Computed values

low-density amorphous structure of InGaZnO₄ at 5.53 grams per cubic centimetre, O atom (bonded to 2 Ga and 2 Zn at 1.86 to 2.24 Å), defect-free, melt-quenched sample 6 by LAK on r2SCAN geometries (remark: such values missed their lab check; a learned potential made the glass) -> ¹⁷O QCC (C_Q) -1.99 MHz